Simulation summary

Formula, Space group, System, Theory, Remark, Result
monoclinic HfO2, P21/c, "Se on O's site, in its lowest form at each charge", HSE, the supercell may bias an open shell's anisotropy; not checked against measurements, "∂E^f/∂ε_biax, (001) plane, tensile ε > 0, q = -1, EF = VBM -382 meV/%; dE^f/dε under [100] uniaxial tension, charge state -1, EF = EV -87 meV/%"
InGaZnO4, P2/m, "Mn on Ga's site, with its cations ordered, in its lowest form at each charge", r²SCAN, the supercell may bias an open shell's anisotropy; not checked against measurements, "rate of change of formation energy with (001) in-plane biaxial tensile strain at charge 0 -73 meV/%; dE_f/dε (uniaxial stress ∥ [100], tensile ε > 0, q = 0) -17 meV/%"
c-diindium trioxide, -, "Ir at the In position, ground-state configuration in each charge state", HSE, the supercell may bias an open shell's anisotropy; not checked against measurements, "(dE_f/dε_∥)_min over orientations, (001) biaxial strain, tension positive, q = +2, EF = E_VBM 9 meV/%; largest (most positive) strain derivative of the formation energy among defect orientations, (001) biaxial tension, charge state +2, Fermi level at the valence band maximum 51 meV/%; rate of change of the formation energy with uniaxial-stress tensile strain along [110], q = +2, Fermi energy at the valence band edge, lowest value over orientations -7 meV/%; max. dE_f/dε over orientations (uniaxial stress ∥ [110], tensile ε > 0, q = +2, EF = E_VBM) 37 meV/%"
hexagonal lanthanum sesquioxide, -, "O vacancy paired with interstitial H, ground-state configuration in each charge state", r²SCAN, the supercell may bias an open shell's anisotropy; not checked against measurements, "∂E^f/∂ε_biax, (001) plane, tensile ε > 0, q = -3, EF = VBM -226 meV/%; dE^f/dε under [100] uniaxial tension, charge state -3, EF = EV -43 meV/%"
sinoite (disilicon dinitride oxide), -, "N vacancy paired with the Si vacancy, ground-state configuration in each charge state", r²SCAN, the supercell may bias an open shell's anisotropy; not checked against measurements, "rate of change of formation energy with (001) in-plane biaxial tensile strain at charge 0 -26 meV/%; dE_f/dε (uniaxial stress ∥ [100], tensile ε > 0, q = 0) -72 meV/%"
alpha-quartz silicon(IV) oxide, -, "Fe at the Si position, ground-state configuration in each charge state", HSE, the supercell may bias an open shell's anisotropy; not checked against measurements, "∂E^f/∂ε_biax, (001) plane, tensile ε > 0, q = -1, EF = VBM -61 meV/%; rate of change of the formation energy with uniaxial-stress tensile strain along [100], q = -1, Fermi energy at the valence band edge, lowest value over orientations -41 meV/%; max. dE_f/dε over orientations (uniaxial stress ∥ [100], tensile ε > 0, q = -1, EF = E_VBM) -5 meV/%"
α-aluminum(III) oxide, -, "interstitial Ni, ground-state configuration in each charge state", HSE, the supercell may bias an open shell's anisotropy; not checked against measurements, "∂E^f/∂ε_biax, (001) plane, tensile ε > 0, q = +2, EF = VBM 29 meV/%; dE^f/dε under [100] uniaxial tension, charge state +2, EF = EV 10 meV/%"
ZrSiO4, I41/amd, "vacancy of O, in its lowest form at each charge", DD-r2SCAN, the supercell may bias an open shell's anisotropy; not checked against measurements, "∂E^f/∂ε_biax, (001) plane, tensile ε > 0, q = -1, EF = VBM -14 meV/%; rate of change of the formation energy with uniaxial-stress tensile strain along [100], q = -1, Fermi energy at the valence band edge, lowest value over orientations -38 meV/%; max. dE_f/dε over orientations (uniaxial stress ∥ [100], tensile ε > 0, q = -1, EF = E_VBM) 25 meV/%"
MgO (magnesium monoxide), No. 225, "Cu at the Mg position, ground-state configuration in each charge state", DD-r2SCAN, the supercell may bias an open shell's anisotropy; not checked against measurements, "minimum dE_f/dε over defect orientations for biaxial tensile strain in the (001) plane, charge state 0 -54 meV/%; biaxial strain coefficient of the defect formation energy ((001) plane, tensile positive), highest value over all orientations, charge state 0 18 meV/%; rate of change of the formation energy with uniaxial-stress tensile strain along [110], q = 0, lowest value over orientations -25 meV/%; highest slope of formation energy vs. tensile strain among defect orientations, uniaxial stress along [110], charge 0 9 meV/%"
anatase TiO2, I41/amd, "vanadium (V, which isn't a vacancy) on Ti's site, in its lowest form at each charge", r²SCAN, the supercell may bias an open shell's anisotropy; not checked against measurements, "rate of change of formation energy with (001) in-plane biaxial tensile strain at charge 0 7 meV/%; rate of change of the formation energy with uniaxial-stress tensile strain along [100], q = 0, lowest value over orientations -17 meV/%; highest slope of formation energy vs. tensile strain among defect orientations, uniaxial stress along [100], charge 0 23 meV/%"
β-Si3N4, P63/m, "interstitial Rh, in its lowest form at each charge", DD-r2SCAN, the supercell may bias an open shell's anisotropy; not checked against measurements, "∂E^f/∂ε_biax, (001) plane, tensile ε > 0, q = +1, EF = VBM -100 meV/%; dE^f/dε under [100] uniaxial tension, charge state +1, EF = EV -29 meV/%"
cubic Y2O3, Ia-3, "Hf on Y's site, in its lowest form at each charge", HSE, the supercell may bias an open shell's anisotropy; not checked against measurements, "minimum dE_f/dε over defect orientations for biaxial tensile strain in the (001) plane, charge state 0 41 meV/%; biaxial strain coefficient of the defect formation energy ((001) plane, tensile positive), highest value over all orientations, charge state 0 51 meV/%; rate of change of the formation energy with uniaxial-stress tensile strain along [110], q = 0, lowest value over orientations -2 meV/%; highest slope of formation energy vs. tensile strain among defect orientations, uniaxial stress along [110], charge 0 41 meV/%"